hydroxylated α-cristobalite SiO2(101) (single silanols, 4.9 OH/nm²), band of the Si-O stretch of OH bonded to Si (mixed with the motion of the slab's own bonds; the higher in wavenumber of 2 such; 2 modes per cell) at the reacting site after the step O-SiMe3* + SiH2Cl2 → O-SiH2Cl* + SiMe3Cl (earlier: SiMe3(NMe2) binds at O-H and loses NMe2 as HNMe2), 1.6 nm² surface cell
functional: rev-vdW-DF2
remark: such values missed their lab check in r2SCAN+rVV10; the product may have lower forms
intensity-weighted average harmonic wavenumber: 934 cm^-1